First-principles data

crystal, space group, system, theory, result
NiTaO4, P2/c, -, DFT-r2SCAN, calculated Eg^dir 0.43 eV
Ga4GeSb2Te, I-42m, -, "a photodiode's simulation (drift-diffusion, with HSE06's gap and carriers and r²SCAN's spectrum)", photodiode cut-off frequency 98.02 GHz; bandwidth-efficiency product (BEP) 85.80 GHz; photodiode saturation current density 37571.9 A/cm²; quantum efficiency at a wavelength of 940 nm 88 %
Na4TiO4 (sodium orthotitanate), #2, -, DFT-HSE06, volume per atom 14.0 Å³ per atom
insizwaite (platinum dibismuthide), -, (210) surface plane, DFT-r2SCAN, surface energy σ 0.69 J/m²